Computed values

PBEsol on HSE06 geometries run on monoclinic hafnium oxide, pair made of Si at the Hf position and Sr at the Hf position, spin-1/2 center with charge -1 and roughly C1 symmetry (remark: this charge is never the stable one) finished: net spin on all the Hf atoms = -0.01 electrons, net spin on all the O atoms = 1.01 electrons, net spin on all the Si atoms = 0.00 electrons, net spin on all the Sr atoms = 0.01 electrons
r2SCAN on HSE06 geometries run on HZO (#7), pair made of Y at the Hf position and Y at the Zr position, polar orthorhombic, layer-by-layer Hf/Zr ordering on (001), defect charge -1, total spin 1/2, defect point group ≈ C1 (remark: this charge is never the stable one) finished: net spin on all the Hf atoms = -0.03 electrons, net spin on all the O atoms = 1.04 electrons, net spin on all the Y atoms = 0.00 electrons, net spin on all the Zr atoms = -0.01 electrons
DD-PBE0 on HSE06 geometries run on magnesium oxide, Hf at the Mg position, charge +1, spin 1/2, about D4h symmetry finished: net spin on all the Hf atoms = 0.65 electrons, net spin on all the Mg atoms = 0.06 electrons, net spin on all the O atoms = 0.28 electrons